DFT results

orthorhombic Ti₅Ru₆As (space group #71)
functional: r2SCAN
PDOS(E_F) of titanium 3d orbitals per eV per atom of Ti: 0.41
PDOS(E_F) of ruthenium 4d orbitals per eV per atom of Ru: 0.10
PDOS(E_F) of arsenic 4s orbitals per eV per atom of As: 0.042
PDOS(E_F) of arsenic 4p orbitals per eV per atom of As: 0.009

tetragonal Sr₂AlO₄ (space group #139)
functional: r2SCAN
PDOS(E_F) of strontium 4d orbitals per eV per atom of Sr: 0.041
PDOS(E_F) of aluminum 3p orbitals per eV per atom of Al: 0.004
PDOS(E_F) of oxygen 2p orbitals per eV per atom of O: 0.53

orthorhombic YMnS₃ (space group #62)
functional: r2SCAN
PDOS(E_F) of yttrium 4d orbitals per eV per atom of Y: 0.026
PDOS(E_F) of manganese 3d orbitals per eV per atom of Mn: 0.17
PDOS(E_F) of sulfur 3p orbitals per eV per atom of S: 0.10

tetragonal La₂YRh₄Sb₃ (space group #115)
functional: r2SCAN
PDOS(E_F) of lanthanum 5d orbitals per eV per atom of La: 0.76
PDOS(E_F) of lanthanum 4f orbitals per eV per atom of La: 0.090
PDOS(E_F) of yttrium 4d orbitals per eV per atom of Y: 0.63
PDOS(E_F) of rhodium 4d orbitals per eV per atom of Rh: 0.51
PDOS(E_F) of antimony 5s orbitals per eV per atom of Sb: 0.027
PDOS(E_F) of antimony 5p orbitals per eV per atom of Sb: 0.38